Task: estimate the r²SCAN ΔSCF on r²SCAN+rVV10 geometries result for a surface Pt atom (bonded to 9 Pt, and to Ga of the adsorbate; level with the adsorbate-free surface's top heavy atom; one of 3 alike) beside reacted GaEt3 (split into C2H5Ga (on Pt) and 2 × C2H5 (on Pt)) on adsorbate-free Pt(111) (coverage 0.94 per nm²) (remark: its lab check passed, but had no case like this; other products may be lower).
Answer: E_B(Pt 4f7/2) (E_F = 0, calibrated to one experimental line) 71.07 eV, Pt 4f7/2 BE shift from the substrate signal 0.01 eV, Pt 4f7/2 CLS in the initial-state approximation, relative to the substrate peak -0.29 eV and final-state term of ΔE_B(Pt 4f7/2) relative to the substrate peak 0.30 eV